KRuAlH6 (No. 149) | MACE-MPA-0 (machine-learned potential) | bulk modulus 46 GPa
Co6PdNi (Pmm2) | r²SCAN-L | density of states within about 0.2 eV of the Fermi level 0.907 states/eV per atom | spin polarisation near the Fermi level -70.22 % | largest spin moment on one atom 1.773 μB
HgZn7S7Se (No. 156) | PBEsol | calculated smallest direct gap 0.240 eV
Mo4IrRhAl6 (No. 164) | PET-OMAD-S (machine-learned potential) | energy of formation -0.41 eV per atom
TiPdNi4 (No. 216), -2.4% uniaxial strain parallel to [001] | PBEsol | volume 11.7 Å³ per atom
ordered Ta0.25Nb0.75P2 (No. 1), +2.4% isotropic strain within the (001) plane | PBEsol | calculated band gap 0.00 eV
ScGeBiTe4, sheet | GW (G0W0 from PBEsol) | calculated smallest direct gap 1.425 eV
Hg2SO4 (mercurous sulphate) (No. 13) | HSE06@PBE | calculated smallest direct gap 4.072 eV
GaAl5As6 (No. 25), +1.2% isotropic strain within the (001) plane | PBEsol | lowest optical phonon at the zone centre (negative if imaginary) 62.87 cm⁻¹
Sr2CoOsO6 (No. 87) | PBEsol | lattice constant a 5.475 Å | lattice constant c 7.896 Å | density 7.303 g/cm³ | mean distance to the nearest neighbour 2.062 Å [experiment: a = 5.548, c = 7.956 Å (double perovskite)]
AgSnAs (No. 166) | r²SCAN+rVV10 | volume 23.0 Å³ per atom
ordered Sn0.2Si0.8C (No. 8) | GFN1-xTB (tight binding) | shear modulus (Hill average) 121.8 GPa | Young's modulus (Hill average) 302.4 GPa | Poisson's ratio (Hill average) 0.241 | Vickers hardness (empirical estimate) 18.39 GPa | longitudinal speed of sound in a polycrystal 9.259 km/s